Calculated properties

AlMe3 adsorbed on Ge(100)-(2×1), with one SH and one H on each dimer, and every SH on the same side of the row, coverage 0.78 per nm², reacted: split into AlC2H7S (with SH from the surface, unbound) and CH3 (on Ge), 1 Al-C bond opened by HSE06-D3//r2SCAN+rVV10 (remark: not checked against measurements; counts from the monomer, though the vapour can be largely dimers; other products may be lower) → adsorption energy with surface reaction, referenced to the gas-phase molecule (exothermic negative) -1.04 eV
adsorbed Pt cluster of size n = 5 on Cu(100), most stable horizontal arrangement by r2SCAN+rVV10 → shortest Pt-Pt bond length in the cluster 2.56 Å, nearest-neighbor distance to a surface Cu atom 2.46 Å, net Bader charge of the cluster -1.94 e, μ_spin(cluster), Hirshfeld 0.0 μB, cluster–substrate binding energy excluding the relaxation of the detached cluster (positive = bound) 17.35 eV
amorphous In-Ga oxide (In:Ga = 1:1), Ga atom (bonded to 4 O; 3.05 Å from the defect) at an O vacancy (charge 0; the missing O was bonded to 1 In and 2 Ga; nearest metals Ga at 1.6 Å, In at 1.6 Å, Ga at 2.7 Å, Ga at 3.0 Å and In at 3.2 Å) by DFT (r2SCAN) (remark: not checked against measurements; a learned potential made the glass; with the core hole its sign may differ) → initial-state Ga 1s core-level binding energy shift relative to the Ga average in the defect-free film -0.12 eV, ΔEB(Ga 1s, initial state) with respect to the same site in the defect-free cell -0.01 eV
gas-phase reaction ZnMe(OEt) → ZnMe(OH) + C2H4 by transition-state theory on r2SCAN-D4//PBE0-D3(BJ) (remark: not checked against measurements) → decadic logarithm of k∞ in s⁻¹ at a temperature of 200 °C -13.3, decadic logarithm of k∞ in s⁻¹ at a temperature of 300 °C -8.6, decadic logarithm of k∞ in s⁻¹ at a temperature of 400 °C -5.3
β-Si3N4(0001) with 6.0 NH2 and 6.0 NH per nm², Xe atom (no bond to the surface) of reacted XeF2 (split into Xe (with no bond to the surface), F (with no bond to the surface) and F (on Si)), coverage 0.67 per nm² by r2SCAN ΔSCF on r2SCAN+rVV10 geometries (remark: not checked against measurements; other products may be lower) → XPS chemical shift of Xe 3d5/2 vs. Xe bonded to 2 F in XeF2(g) -5.33 eV, initial-state part of BE(Xe 3d5/2) − BE(3d5/2 of Xe bonded to 2 F in XeF2 gas) -4.52 eV, electronic relaxation part of the xenon 3d5/2 XPS shift, referenced to Xe attached to 2 F in XeF2 vapour -0.81 eV
Ruddlesden-Popper Sr3Ti2O7 with 1 Sr replaced by Ba per 2 formula units, stress-free, space group Cmmm by r2SCAN+rVV10 (remark: not checked against measurements) → average length of the bonds to strontium 2.681 Å, length of the shortest bond to any strontium atom 2.467 Å, effective number of neighbours coordinating strontium 9.3, largest strontium shift from the ideal position 0.02 Å, average length of the bonds to barium 2.792 Å, length of the shortest bond to any barium atom 2.766 Å
Si(100)-(2×1), with one Cl on each dimer atom, etch step Cl2(g) → Cl (held as an anion, near the surface but with no covalent bond to it) + Cl (on a further Si and a further Si), with the surface's Si-Si parted (the first reaction of Cl2 near the Ge-Si back bond of (*Si)2(*SiCl)GeCl; Ge in place of the reacting Si atom), 1.18 nm² cell by transition-state theory on RPBE//r2SCAN+rVV10 (remark: r2SCAN+rVV10 missed its lab check on barriers; another bond may react more easily) → lg(r/s⁻¹) per free surface site at 25 °C, starting from the gas at a pressure of 1 Torr -24.1, lg(r/s⁻¹) per free surface site at 250 °C, starting from the gas at a pressure of 1 Torr -12.8, lg(r/s⁻¹) per free surface site at 600 °C, starting from the gas at a pressure of 1 Torr -6.7
the reaction CH2NH* → CHNH* + H* on Co(0001) by optB88-vdW//rev-vdW-DF2 (remark: the same calculation in rev-vdW-DF2 missed its lab check) → activation energy (Ea) relative to the adsorbed reactant state 0.26 eV, apparent activation energy relative to the gas-phase reactant -1.15 eV
slab model of the monoclinic HfO2 (011) surface (P21/c, free-standing, 8 cation layers), H2O coverage of 3 per 37 Å² on each side by r2SCAN+rVV10 (remark: not checked against measurements) → average bond length d_avg of surface O coordinated to 3 metal atoms 2.07 Å, average Bader charge of 3-fold coordinated surface O -1.30 e, average bond length d_avg between surface OH and its 1 coordinating cation 2.09 Å, average Bader charge per surface OH with 1 cation neighbor -0.70 e, average M–OH bond length for surface OH coordinated to 2 cations 2.14 Å, average q_Bader of surface OH bound to 2 cations -0.69 e
bare RuAl (110) substrate, Cl atom (in Cl4Mo; bonded to Mo, and to Al and Ru of the surface) of reacted MoCl5 (split into Cl4Mo (on Al and Ru) and Cl (on Al and Ru)), adsorption density 1.00 nm⁻² by r2SCAN ΔSCF on r2SCAN+rVV10 geometries (remark: its lab check passed, but had no case like this; other products may be lower) → EB(Cl 2p3/2) (EF = 0, calibrated to one experimental line) 198.79 eV
otherwise clean Si(001)-2×1 in which the first atom's dimer partner is one P atom, reaction H* + H* → H2(g) (recombinative desorption) at neighbouring atoms of two dimers in one row (Si-H and Si-H), periodic surface cell, 2.36 nm² by transition-state theory on r2SCAN+rVV10 (remark: this method missed its lab check on barriers; a bare dimer is flat rather than buckled in some state) → common logarithm of the reaction rate constant over the barrier (s⁻¹) at T = 400 °C -2.5, common logarithm of the reaction rate constant over the barrier (s⁻¹) at T = 600 °C 1.4, common logarithm of the reaction rate constant over the barrier (s⁻¹) at T = 800 °C 3.8, common logarithm of the reaction rate constant over the barrier (s⁻¹) at T = 1000 °C 5.4
amorphous mixed oxide of indium, gallium and zinc in the atomic proportions 1:3:6, O atom (neighbours Ga at 1.83 Å (which has 4 O), Zn at 2.05 Å (4 O), Zn at 2.20 Å (4 O), In at 2.24 Å (5 O); 3.28 Å from the defect) at an O vacancy (charge +2; the missing O was bonded to 1 Ga and 3 Zn; nearest metals Zn at 2.1 Å, Zn at 2.4 Å, Ga at 2.5 Å, Ga at 2.9 Å and Zn at 3.2 Å), broadening of 1 eV, energy axis shifted so the ZnO peak matches experiment by LAK with a full core hole on r2SCAN geometries (remark: not checked against measurements; a learned potential made the glass; the structure isn't a minimum in HSE06; includes a lasting rearrangement of the glass) → O K-edge absorption intensity at the top of peak 1 of 2 (as a cross section) 0.92 Mb, O K-edge XAS peak cross-section (peak 2 of 2) 0.91 Mb